V_O defect in the interface region of a-La2O3 on a-SiO2, at a depth of 5.8 Å in amorphous SiO2 from interface 2, 2-fold coordinated by Si by DFT-r2SCAN (remark: one site in one model; a metastable level in HSE06; the same calculation in HSE06 missed its lab check) → transition level above valence band of amorphous La2O3 (+1/0) 0.73 eV